{"formula": "(101)-oriented alpha-cristobalite SiO2 with 4.9 Q3 Si-OH surface sites per nm²", "case": "band of the symmetric Ru-C stretch of C bonded to O and Ru (mixed with the skeletal bend at CH bonded to two C and Ru; skeletal bend at C bonded to O and Ru; one mode per cell) at the reacting site after the step Ru(chd)(CO)3 → Ru(chd)(CO)2* + CO (chd = 1,3-cyclohexadiene), lateral cell size 1.6 nm²", "xc": "rev-vdW-DF2", "remark": "not checked against measurements; the product may have lower forms", "IR intensity per cell from the dynamic dipole normal to the surface [km/mol]": 0.6}